Simulation summary

Ta$_2$VRu$_5$ (space group #55), (100) slab, d$_{slab}$ = 8.0 Å | hybrid DFT (HSE06) | vacuum work function: 4.1 eV
Pt$_2$Ni$_3$ (space group #139), (110) slab, d$_{slab}$ = 5.7 Å | HSEsol (remark: doubtful: the cells may be in different spin or electronic states, so their differences needn't come from the stated change) | vacuum work function: 5.0 eV
fluorite-type PtSn$_2$, (110) slab, d$_{slab}$ = 4.6 Å | HSE12s+SOC (remark: doubtful) | vacuum work function: 4.5 eV
NbMoSe$_4$ (space group #12), 2D form, 3 monolayers | rVV10 | vacuum work function: 5.6 eV
MgYPdAu (space group F-43m), (110) surface, 9.6 Å film | DFT (r2SCAN) | vacuum work function: 3.3 eV
Hf$_3$Al$_2$ (space group #136), (100) slab, d$_{slab}$ = 7.5 Å | DFT (r2SCAN) | vacuum work function: 3.8 eV
Sr$_3$Zn$_3$Ga (space group #2), (010) slab, d$_{slab}$ = 11.1 Å | MS0 | vacuum work function: 2.4 eV
ordered PdGe$_{0.5}$Si$_{0.5}$ (space group #99), (110) slab, d$_{slab}$ = 9.6 Å | r2SCAN+rVV10 | vacuum work function: 4.8 eV
Rh$_2$Ni$_3$, (0001) thin film, t$_{film}$ ≈ 10 Å, surface ∥ parent {111}_cubic, outermost Ni → Pt | DFT (PBEsol) | vacuum work function: 5.7 eV
Fe$_2$Ge, (10$\bar{1}$0) thin film, ~11 Å thick | BLYP | vacuum work function: 4.3 eV
IrNi$_3$B$_2$, (100) thin film, t$_{film}$ ≈ 11 Å, surface ∥ parent {111}_cubic, outermost Ir → Rh | EV93 | vacuum work function: 4.3 eV
Rb$_2$TaCl$_6$ (space group #225), (111) slab, d$_{slab}$ = 17.2 Å | DFT (PBEsol) | vacuum work function: 3.4 eV